When tetragonal Mn3ErB (P4mm, no. 99) is calculated with r2SCAN, the formation energy is -0.07 eV/atom.

We ran r2SCAN on monoclinic MoCu2O5 (C2/c, no. 15) and found that its largest atomic moment is 0.60 μB, its magnetisation is 0.00 T and its lead of parallel spins over the best other order is -34 meV per magnetic atom.

When FeB3 (P21/m) is calculated with PBEsol, the volume is 7.1 Å³/atom.

When the (121) surface of MgCoNi (Imma) is calculated with r2SCAN, the work function is 4.07 eV.

We ran the RPA on the spins' coupling (on r²SCAN+U's orbitals) on Sr3Co2O5Br2 (Imm2) and found that its lead of parallel spins by the RPA is -330 meV per magnetic atom.

When orthorhombic FeMn2As (Pmmm, no. 47) is calculated with r2SCAN, the volume is 13.6 Å³/atom.

We ran r2SCAN on tetragonal Co6B (P4/mbm, no. 127) and found that its density is 8.71 g/cm³, its energy above competing phases is 40 meV/atom, its cohesive energy is 4.98 eV/atom and its states at Fermi level is 0.63 per eV per atom.

We ran r²SCAN+rVV10 on tetragonal TaSnAlO6 (P42nm, no. 102) and found that its volume is 10.8 Å³/atom.